Simulation summary

TM run on MgCdSeTe (Cc) (remark: doubtful: it includes the strain energy of another functional's geometry) finished: E_form = -0.73 eV atom⁻¹
r2SCAN-L run on LaZrAs (P4/nmm) (remark: doubtful: it includes the strain energy of another functional's geometry) finished: E_form = -1.06 eV atom⁻¹
r²SCAN run on AgRh₃Pt₅ (Fmm2) finished: E_form = 0.05 eV atom⁻¹
GGA-PBEsol run on VNi₂Si₃ (P4̄m2) finished: E_form = -0.41 eV atom⁻¹
r²SCAN run on Fr2ThI6 (P-3m1) finished: E_form = -1.80 eV atom⁻¹
SevenNet-0 (machine-learned potential) run on Sc₆GeS₅ (C2/m) finished: E_form = -1.73 eV atom⁻¹
SCAN+rVV10 run on LiIn₅S₄Se₄ (P4̄2m) (remark: doubtful: it includes the strain energy of another functional's geometry) finished: E_form = -0.78 eV atom⁻¹
PET-OMAD-S (machine-learned potential) run on BiTeS (C2/m) finished: E_form = -0.24 eV atom⁻¹